First-principles data

Crystal & Symmetry & Case & Method & Remark & Result \\
\hline
Sc₂BiTe & C2/m & - & GGA-PBEsol & - & density of states within about 0.4 eV of the Fermi level 0.563 states/eV per atom; shear modulus (Hill average) 34.70 GPa; Young's modulus (Hill average) 88.71 GPa; Poisson's ratio (Hill average) 0.278; longitudinal speed of sound in a polycrystal 4.019 km/s; transverse speed of sound in a polycrystal 2.228 km/s \\
Mn₂FeB₂ & P4/mbm & - & SCAN & - & density of states within about 0.4 eV of the Fermi level 0.488 states/eV per atom; spin polarisation near the Fermi level 34.23 %; largest spin moment on one atom 2.525 μB \\
SrNi2Si2N & I4/mmm & - & r2SCAN+rVV10 & - & density of states within about 0.4 eV of the Fermi level 0.339 states/eV per atom \\
ZrPtSi₂ & P2₁/m & point defect V_{Si}⁰ (8-fold site), 32-atom host supercell & HSE & - & density of states within about 0.4 eV of the Fermi level 0.283 states/eV per atom \\
AuSnSb & Pbca & - & optPBE-vdW & - & density of states within about 0.4 eV of the Fermi level 0.313 states/eV per atom \\
Sc₂ZrGa₂ & P4/mbm & point defect Si_{Ga}, site fraction 1/12 & GGA-PBEsol & - & density of states within about 0.4 eV of the Fermi level 1.076 states/eV per atom \\
Ti₁₂InSn₃ & Pmmm & point defect V_{Ti}⁰ (site 4 of 5), 32-atom host supercell & SCAN+rVV10 & - & density of states within about 0.4 eV of the Fermi level 1.386 states/eV per atom \\
MgAu₅Bi & P4/mmm & - & r²SCAN & - & density of states within about 0.4 eV of the Fermi level 0.343 states/eV per atom \\
BaTa₄O₆ & P4/mmm & point defect Zr_{Ba}, site fraction 1/4 & GGA-PBEsol & doubtful: a missing or small moment may come from starting with too little spin, or none & density of states within about 0.4 eV of the Fermi level 0.283 states/eV per atom \\
Ni₂Cu₂In₃ & Fmm2 & - & r²SCAN & - & density of states within about 0.4 eV of the Fermi level 0.382 states/eV per atom \\
Sr4Ag & Fmmm & - & WC & - & density of states within about 0.4 eV of the Fermi level 0.878 states/eV per atom \\
Sr₄In₂N & I4₁/amd & - & HSE & - & density of states within about 0.4 eV of the Fermi level 0.345 states/eV per atom \\
V₅Cu & C2/m & point defect Fe_{Cu}, site fraction 1/4 & HSE & - & density of states within about 0.4 eV of the Fermi level 0.746 states/eV per atom \\
Cr₃Ge & Pm3̄n & point defect Cu_{Ge}, site fraction 1/8 & HSE & - & density of states within about 0.4 eV of the Fermi level 0.539 states/eV per atom \\
MgRh6Si4 & P-6m2 & - & r2SCAN+SOC & - & density of states within about 0.4 eV of the Fermi level 0.363 states/eV per atom \\
Co2AuSe4 & I41/amd & Cl substituting for Se, 1 in 16 & SG4 & - & density of states within about 0.4 eV of the Fermi level 0.447 states/eV per atom \\
MgYNiCu & F4̄3m & point defect V_{Cu}⁰, 32-atom host supercell & GGA-PBEsol & - & density of states within about 0.4 eV of the Fermi level 0.676 states/eV per atom \\
La₅Ga₂ & C2/c & point defect In_{Ga}, site fraction 1/8 & SCAN+rVV10 & doubtful: the cells may differ in a second way, such as a distortion that only some of them made, so their differences needn't come from the stated change & density of states within about 0.4 eV of the Fermi level 1.064 states/eV per atom \\
InAl₅ & P4/mmm & - & GGA-PBEsol & - & density of states within about 0.4 eV of the Fermi level 0.422 states/eV per atom \\
Hf6RuIn2 & P-62m & neutral Ru-on-Hf antisite (13-fold site), 27-atom cell & r2SCAN+SOC & - & density of states within about 0.4 eV of the Fermi level 0.841 states/eV per atom \\
ScHfN & P3m1 & - & GGA-PBEsol & - & density of states within about 0.4 eV of the Fermi level 0.705 states/eV per atom \\
Y₂Au₃Zn₄Al & C222 & - & GGA-PBEsol & - & density of states within about 0.4 eV of the Fermi level 0.461 states/eV per atom \\
Ni₃Ag₇Cu₂Sn₄ & Pm & - & GGA-PBEsol & - & density of states within about 0.4 eV of the Fermi level 0.434 states/eV per atom \\
Ta₃Si₂ & P4/mbm & point defect Ni_{Si}, site fraction 1/12 & GGA-PBEsol & - & density of states within about 0.4 eV of the Fermi level 0.439 states/eV per atom \\